Calculated properties

* InGaGe2Te (Imma), (001) slab: r²SCAN+rVV10 surface formation energy 0.75 J/m²
* ZrF4 (zirconium tetrafluoride) (Cmcm), (041) slab: r²SCAN+rVV10 (remark: perhaps lowered by a distortion) surface formation energy 0.26 J/m²
* CsNa3S10 (P2_1/c), (110) slab: DFT-r2SCAN (remark: may be polar) surface formation energy 0.22 J/m²
* GdIBr (P6_3mc), (10-15) slab: r²SCAN+rVV10 (remark: may be polar) surface formation energy 0.44 J/m²
* Be4Ni3Al5O16 (P1), (10-1) surface: DFT-r2SCAN (remark: may be polar) surface formation energy 1.97 J/m²
* NaBaAlWO6 (P4_2/mmc), (210) slab: DFT-r2SCAN surface formation energy 1.09 J/m²
* Ca3Pm3Tl2ON (R3m), (10-14) slab: r²SCAN+rVV10 surface formation energy 1.31 J/m²
* As2TeSeS (P21/m), (10-3) surface: r²SCAN+rVV10 surface formation energy 0.21 J/m²
* CuZr2N3 (R3m), (0001) slab: DFT-r2SCAN (remark: may be polar) surface formation energy 1.68 J/m²
* Mn22PdB6 (Fm-3m), (110) slab: DFT-r2SCAN surface formation energy 2.11 J/m²
* Ca3Y3Ni4Al6O24 (R-3c), (10-11) surface: DFT-r2SCAN (remark: may be polar) surface formation energy 1.61 J/m²
* Cu2ZnFeAl3Te8 (P-42_1m), (103) slab: r²SCAN+rVV10 surface formation energy 0.55 J/m²